DFT results

[r2SCAN meta-GGA] (-121) twin boundary in m-ZrO2 (remark: not checked against measurements): Griffith work of fracture of the perfect crystal on the boundary planes = 3.57 J m-2
[ωB97M-V/SMD//B3LYP-D4 with no outer waters] the aqueous conversion of [Ca(NO3)(H2O)6]⁺ (distorted dodecahedral, singlet, ligand bound by 2 O) to [Ca(NO3)(H2O)7]⁺ (dodecahedral, singlet, ligand bound by 1 O), balanced by liquid water; ligand, in any protonation state: nitrate (remark: not checked against measurements): Gibbs energy change under standard-state conditions at 25 °C = 9.4 kJ/mol
[transition-state theory on optB88-vdW//r²SCAN+rVV10] clean (100) surface of TiN, reaction Hf(NMe2)4 → C8H23HfN4* + H* (by C-H scission, on the surface's metal atoms; Hf(NMe2)4 = tetrakis(dimethylamido)hafnium) at a full inhibitor layer of butylphosphonic acid (bound by BuPO3H2 → PC4H10O3* + ½ H2; 5.6 per nm²), less one molecule per cell,, supercell area 1.78 nm², p_gas = 10 Pa (remark: not checked against measurements; from a constrained structure, not a true saddle; with estimated vibrations): decadic logarithm of the rate coefficient in s⁻¹ for reaction out of the adsorbed state at 250 °C = -27.3
[r²SCAN + transition-state theory with a kT/h prefactor] N(Si)2(Ga) dangling-bond defect near the interfaces of Si3N4 with the polar faces of GaN, 1.3 Å into the amorphous Si3N4 from interface 1, the Ga face, (0001), of GaN against Si3N4, total charge +1, reaction: N-H + H on an anion → bare N + H2 (remark: one path at one site in one model; more than one step, with one saddle converged; a lower spin state wasn't relaxed; no saddle lies above both ends; not checked against measurements): log10 of the ZPE-corrected forward rate constant in s⁻¹ at 125 °C = -39.2, log10 of the ZPE-corrected forward rate constant in s⁻¹ at 400 °C = -17.7
[B2GP-PLYP-D3(BJ)//ωB97X-D3(BJ)] gas-phase dissociative electron attachment e⁻ + CH2C≡CH → CH2C + CH⁻, parent molecule: propargyl radical (remark: not checked against measurements): thermochemical threshold Eth(0 K) = 5.64 eV
[transition-state theory on ωB97M-V//r²SCAN+rVV10] amorphous Si3N4 with 4.3 NH2 and 4.3 NH per 100 Å² of surface, Mo(CO)6 adsorbed on a full inhibitor layer of acetylacetone (enol) (bound by Hacac + NH2* → C5H7O2* + NH3; 3.4 per nm²), surface cell area 1.16 nm² (remark: not checked against measurements; one patch of a glass that a learned potential made; the slab has a lower form; with estimated vibrations): Arrhenius Ea for molecular desorption at 250 °C = 0.42 eV, log10 of the molecular desorption rate constant in s⁻¹ at 150 °C = 11.4, log10 of the molecular desorption rate constant in s⁻¹ at 250 °C = 12.4, log10 of the molecular desorption rate constant in s⁻¹ at 350 °C = 13.0
[DFT (PBEsol)] polar o-Hf0.5Zr0.5O2 with 6.25% of the cations replaced by Yb and 1.56% of the O sites left vacant as compensation, stress-free, Hf15Zr15Yb2O63 SQS supercell, one configuration (remark: not checked against measurements): polycrystalline bulk modulus in the Hill approximation = 210 GPa, VRH shear modulus = 100 GPa
[rev-vdW-DF2 with HSE06 band edges] GeSi3 in P-4m2, Ir_Ge, ordered compound, μi set to the pure elements (remark: not checked against measurements): formation energy (EF = Eg/2) = 0.37 eV, defect charge state q (EF at midgap) = 1 e
[r²SCAN-D4//ωB97X-D3(BJ)] Cl atom loss from gaseous RhCl(CO)2 to form Rh(CO)2 (remark: not checked against measurements): ΔE_diss(0 K) = 3.82 eV
[r²SCAN-D4//ωB97X-D3(BJ)] formation of the B(OH)2⁺/H⁻ ion pair in electron collisions with free BH(OH)2 molecules (remark: not checked against measurements): thermochemical threshold Eth(0 K) = 10.52 eV
[r2SCAN meta-GGA] oxygen vacancy near the a-ZrO2/a-Al2O3 interface, a-ZrO2 side, 1.8 Å from interface 1, site with 4 Zr nearest neighbors (remark: one site in one model; the glass itself may hold the carrier; the same calculation in HSE06 missed its lab check): trap energy ET − EV for the +1/0 transition, with respect to the a-ZrO2 valence band = 3.79 eV
[r2SCAN meta-GGA] C in Fd-3m, in compression along [110], other stresses relaxed: strain energy at 0.8% compressive strain = 1.4 meV atom⁻¹, strain energy at 2% compressive strain = 8.9 meV atom⁻¹, strain energy at 4% compressive strain = 37.0 meV atom⁻¹, strain energy at 6% compressive strain = 86.9 meV atom⁻¹, strain energy at 8% compressive strain = 161.4 meV atom⁻¹, strain energy at 10% compressive strain = 263.3 meV atom⁻¹
[r²SCAN+rVV10//rev-vdW-DF2] AlH2 adsorbed on Ru(0001) (remark: the same calculation in rev-vdW-DF2 missed its lab check): ΔE_form with Al(s) and H2(g) as reference states = -1.90 eV
[LAK on r²SCAN geometries] a-InGaZnO4 cooled at a rate of 3 × 10¹² K/s, Zn atom (bonded to 4 O at 1.91 to 1.98 Å), no defects, quench #8 (remark: such values missed their lab check; a learned potential made the glass): ⁶⁷Zn NQCC (C_Q) = 16.8 MHz
[LDA on r²SCAN geometries] BN in F-43m, slip by 1/2[1-10] on the (111) plane, shuffle-set slip, 10×10²⁰ valence-band holes per cubic centimeter (remark: not checked against measurements): unstable stacking fault energy γ_usf with in-plane relaxation also allowed = 6627 mJ/m²
[a collision-limit estimate on r²SCAN-D4//PBE0-D3(BJ)] the gas-phase reaction TaF3(OH)2 → TaF3(OH) + OH (remark: not checked against measurements): log10(k∞,max/s⁻¹) at 200 °C = -34.0, log10(k∞,max/s⁻¹) at 300 °C = -24.9, log10(k∞,max/s⁻¹) at 400 °C = -18.5